| Compound | Space group | System | Theory | Result |
|---|---|---|---|---|
| Nb3VO10 | P1 | -0.8% biaxial strain in the (001) plane | PBEsol | volume 11 Å³/atom |
| Mg3Hg4Se7 | R3m, rhombohedral | R3m ordered phase, 29% dissimilar pairs | r2SCAN | formation energy -0.8 eV/atom |
| MnFeSn | Pnma, orthorhombic | -3.6% biaxial strain in (001), no Poisson relaxation | HSE06 | density of states within about 0.4 eV of the Fermi level 0.350 states/eV per atom; spin polarisation near the Fermi level -25.86 %; largest spin moment on one atom 3.654 μB |
| WMoSSe3 | Pm, monoclinic | - | GW (G0W0@PBE) | computed band gap 1.2 eV |